Calculated properties

Compound, System, Method, Remark, Log10 of the uptake rate on H-terminated Si over that on SiO2 (150 °C), Log10 of the uptake rate on H-terminated Si over that on SiO2 (250 °C), Log10 of the uptake rate on H-terminated Si over that on SiO2 (350 °C)
"hydrogen-terminated silicon (100) (2×1, one hydrogen per dimer atom) compared to amorphous SiO2 with 4.1 OH groups per square nanometer", "initial uptake of tetrakis(dimethylamido)molybdenum with no inhibitor, precursor at 10 Pa", transition-state theory on rev-vdW-DF2//r²SCAN+rVV10 (no better than guessing on published processes), "this method missed its lab check on sticking probabilities; first steps on ideal surfaces, not a film's selectivity; one patch of a glass that a learned potential made; the slab has a lower form; this approach missed its lab check on selectivity; uptake on H-terminated Si may be too high; uptake on SiO2 may be too high", -6.1, -5.9, -5.7